InAs0.9375P0.0625–In0.1875Ga0.8125As heterointerface, strained to InAs0.25P0.75 (001)
functional: HSE06 with spin–orbit coupling
CBO (In0.1875Ga0.8125As − InAs0.9375P0.0625): 0.185 eV
VBO (InAs0.9375P0.0625 − In0.1875Ga0.8125As): -0.0690 eV
calculated Eg(InAs0.9375P0.0625): 0.381 eV
calculated Eg(In0.1875Ga0.8125As): 0.498 eV

AlP–AlAs0.375P0.625 heterointerface, strained to AlP (001)
functional: HSE06 with spin–orbit coupling
CBO (AlAs0.375P0.625 − AlP): 0.0307 eV
VBO (AlP − AlAs0.375P0.625): -0.328 eV
calculated Eg(AlP): 2.25 eV
calculated Eg(AlAs0.375P0.625): 1.95 eV

AlSb–GaSb heterointerface, strained to In0.0625Ga0.9375Sb (001)
functional: HSE06 with spin–orbit coupling
CBO (GaSb − AlSb): -0.484 eV
VBO (AlSb − GaSb): -0.475 eV
calculated Eg(AlSb): 1.50 eV
calculated Eg(GaSb): 0.538 eV
experiment: the interface of GaSb with AlSb: conduction band offset 0.5 eV (AlSb's edge is the higher, superlattice), valence band offset 0.4 eV (in size)

Si–Si0.625Ge0.375 heterointerface, strained to Si0.625Ge0.375 (001)
functional: HSE06 with spin–orbit coupling
CBO (Si0.625Ge0.375 − Si): 0.317 eV
VBO (Si − Si0.625Ge0.375): -0.202 eV
calculated Eg(Si): 0.875 eV
calculated Eg(Si0.625Ge0.375): 0.990 eV

CdSe–Zn0.875Mg0.125Te heterointerface, strained to ZnTe (001)
functional: HSE06 with spin–orbit coupling
CBO (Zn0.875Mg0.125Te − CdSe): 1.37 eV
VBO (CdSe − Zn0.875Mg0.125Te): -0.733 eV
calculated Eg(CdSe): 1.38 eV
calculated Eg(Zn0.875Mg0.125Te): 2.02 eV

ZnS0.4375Se0.5625–MgS heterointerface, strained to GaAs (001)
functional: HSE06 with spin–orbit coupling
CBO (MgS − ZnS0.4375Se0.5625): 0.523 eV
VBO (ZnS0.4375Se0.5625 − MgS): 1.47 eV
calculated Eg(ZnS0.4375Se0.5625): 2.54 eV
calculated Eg(MgS): 4.53 eV

In0.1875Al0.6875Ga0.125P–AlP heterointerface, strained to In0.1875Al0.6875Ga0.125P (110)
functional: HSE06 with spin–orbit coupling
CBO (AlP − In0.1875Al0.6875Ga0.125P): -0.171 eV
VBO (In0.1875Al0.6875Ga0.125P − AlP): 0.134 eV
calculated Eg(In0.1875Al0.6875Ga0.125P): 2.21 eV
calculated Eg(AlP): 2.17 eV

MgS0.5Se0.5–In0.9375Al0.0625As0.5P0.5 heterointerface, strained to InP (110)
functional: HSE06 with spin–orbit coupling
remark: this method failed a lab check: barrier for electrons
CBO (In0.9375Al0.0625As0.5P0.5 − MgS0.5Se0.5): -0.828 eV

In0.875Ga0.125As–In0.8125Al0.0625Ga0.125As0.4375Sb0.5625 heterointerface, strained to AlSb (001)
functional: HSE06 with spin–orbit coupling
CBO (In0.8125Al0.0625Ga0.125As0.4375Sb0.5625 − In0.875Ga0.125As): 0.401 eV
VBO (In0.875Ga0.125As − In0.8125Al0.0625Ga0.125As0.4375Sb0.5625): -0.330 eV
calculated Eg(In0.875Ga0.125As): 0.119 eV
calculated Eg(In0.8125Al0.0625Ga0.125As0.4375Sb0.5625): 0.190 eV

In0.625Al0.0625Ga0.3125As0.8125P0.1875–InP heterointerface, strained to InP (110)
functional: HSE06 with spin–orbit coupling
CBO (InP − In0.625Al0.0625Ga0.3125As0.8125P0.1875): 0.232 eV
VBO (In0.625Al0.0625Ga0.3125As0.8125P0.1875 − InP): 0.346 eV
calculated Eg(In0.625Al0.0625Ga0.3125As0.8125P0.1875): 0.807 eV
calculated Eg(InP): 1.38 eV

Si–Si0.84375Ge0.15625 heterointerface, strained to Si0.6875Ge0.3125 (001)
functional: HSE06 with spin–orbit coupling
CBO (Si0.84375Ge0.15625 − Si): 0.127 eV
VBO (Si − Si0.84375Ge0.15625): -0.0747 eV
calculated Eg(Si): 0.918 eV
calculated Eg(Si0.84375Ge0.15625): 0.970 eV

In0.6875Al0.3125P–In0.9375Ga0.0625P heterointerface, strained to InP (001)
functional: HSE06 with spin–orbit coupling
CBO (In0.9375Ga0.0625P − In0.6875Al0.3125P): -0.417 eV
VBO (In0.6875Al0.3125P − In0.9375Ga0.0625P): -0.0524 eV
calculated Eg(In0.6875Al0.3125P): 1.83 eV
calculated Eg(In0.9375Ga0.0625P): 1.36 eV

GaSb–InAs0.875Sb0.125 heterointerface, strained to Al0.75Ga0.25Sb (001)
functional: HSE06 with spin–orbit coupling
CBO (InAs0.875Sb0.125 − GaSb): -0.825 eV
VBO (GaSb − InAs0.875Sb0.125): 0.440 eV
calculated Eg(GaSb): 0.503 eV
calculated Eg(InAs0.875Sb0.125): 0.118 eV

Ge–Si0.71875Ge0.28125 heterointerface, strained to Si0.1875Ge0.8125 (001)
functional: HSE06 with spin–orbit coupling
CBO (Si0.71875Ge0.28125 − Ge): -0.517 eV
VBO (Ge − Si0.71875Ge0.28125): 0.487 eV
calculated Eg(Ge): 0.710 eV
calculated Eg(Si0.71875Ge0.28125): 0.680 eV

Zn0.1875Cd0.8125Se–Zn0.375Cd0.25Mg0.375S0.6875Se0.3125 heterointerface, strained to InP (001)
functional: HSE06 with spin–orbit coupling
CBO (Zn0.375Cd0.25Mg0.375S0.6875Se0.3125 − Zn0.1875Cd0.8125Se): 0.749 eV
VBO (Zn0.1875Cd0.8125Se − Zn0.375Cd0.25Mg0.375S0.6875Se0.3125): 0.503 eV
calculated Eg(Zn0.1875Cd0.8125Se): 1.46 eV
calculated Eg(Zn0.375Cd0.25Mg0.375S0.6875Se0.3125): 2.71 eV

β-Al0.75Ga1.25O3/β-Al1.25In0.5Ga0.25O3 on β-Al1.25In0.5Ga0.25O3(001)
functional: a dielectric-dependent hybrid with spin–orbit coupling
CBO (β-Al1.25In0.5Ga0.25O3 − β-Al0.75Ga1.25O3): -0.115 eV
calculated Eg(β-Al0.75Ga1.25O3): 5.61 eV
calculated Eg(β-Al1.25In0.5Ga0.25O3): 5.58 eV

KNbO3/La0.5Bi0.5ScO3 on CaHfO3(001)
functional: a dielectric-dependent hybrid with spin–orbit coupling
remark: this method failed a lab check: barrier for electrons
CBO (La0.5Bi0.5ScO3 − KNbO3): 1.68 eV

GaAs/Al0.0625Ga0.9375As0.6875P0.3125 on GaAs(001)
functional: HSE06 with spin–orbit coupling
CBO (Al0.0625Ga0.9375As0.6875P0.3125 − GaAs): 0.190 eV
VBO (GaAs − Al0.0625Ga0.9375As0.6875P0.3125): 0.122 eV
calculated Eg(GaAs): 1.30 eV
calculated Eg(Al0.0625Ga0.9375As0.6875P0.3125): 1.62 eV

In0.5Al0.5As/In0.6875Al0.3125As0.8125Sb0.1875 on AlP0.4375Sb0.5625(001)
functional: HSE06 with spin–orbit coupling
CBO (In0.6875Al0.3125As0.8125Sb0.1875 − In0.5Al0.5As): -0.244 eV
VBO (In0.5Al0.5As − In0.6875Al0.3125As0.8125Sb0.1875): -0.438 eV
calculated Eg(In0.5Al0.5As): 1.45 eV
calculated Eg(In0.6875Al0.3125As0.8125Sb0.1875): 0.770 eV

ZnS–AlP0.9375Sb0.0625 heterointerface, strained to ZnS (110)
functional: HSE06 with spin–orbit coupling
remark: this method failed a lab check: barrier for electrons
CBO (AlP0.9375Sb0.0625 − ZnS): -0.661 eV

Hg0.3125Zn0.6875S0.3125Se0.6875–Ge heterointerface, strained to Ge (110)
functional: HSE06 with spin–orbit coupling
remark: this method failed a lab check: barrier for electrons
CBO (Ge − Hg0.3125Zn0.6875S0.3125Se0.6875): 0.337 eV

GaAs0.6875P0.3125–Al0.5625Ga0.4375P heterointerface, strained to GaP (110)
functional: HSE06 with spin–orbit coupling
CBO (Al0.5625Ga0.4375P − GaAs0.6875P0.3125): -0.143 eV
VBO (GaAs0.6875P0.3125 − Al0.5625Ga0.4375P): 0.900 eV
calculated Eg(GaAs0.6875P0.3125): 1.44 eV
calculated Eg(Al0.5625Ga0.4375P): 2.20 eV

Zn0.8125Mg0.1875S0.5625Te0.4375–ZnS0.1875Se0.8125 heterointerface, strained to GaAs (001)
functional: HSE06 with spin–orbit coupling
CBO (ZnS0.1875Se0.8125 − Zn0.8125Mg0.1875S0.5625Te0.4375): -0.303 eV
VBO (Zn0.8125Mg0.1875S0.5625Te0.4375 − ZnS0.1875Se0.8125): 0.543 eV
calculated Eg(Zn0.8125Mg0.1875S0.5625Te0.4375): 2.16 eV
calculated Eg(ZnS0.1875Se0.8125): 2.40 eV

InP–In0.75Ga0.25As0.0625P0.9375 heterointerface, strained to In0.75Ga0.25As0.0625P0.9375 (001)
functional: HSE06 with spin–orbit coupling
CBO (In0.75Ga0.25As0.0625P0.9375 − InP): 0.0444 eV
VBO (InP − In0.75Ga0.25As0.0625P0.9375): 0.0302 eV
calculated Eg(InP): 1.41 eV
calculated Eg(In0.75Ga0.25As0.0625P0.9375): 1.48 eV